First-principles data

Within r2SCAN+rVV10, the etch step (*O)SiF3 + ClF3(g) → *OClF2 + SiF4(g) (ClF3 breaking the last Si-O back bond; once the site has reacted with 2 HF) on a-SiO2 with F at an areal density of 4.1 × 10¹⁴ cm⁻² (at the Si that starts bonded to F at 1.56, F at 1.57, F at 1.57 and O at 1.60 Å, whose 1.60 Å bond breaks, 1.45 nm² cell) (remark: one patch of a glass that a learned potential made; one site of one small amorphous model; the surface is metastable, as it has a lower form) is found to have a length of the new O-Cl bond in the product of 1.76 Å.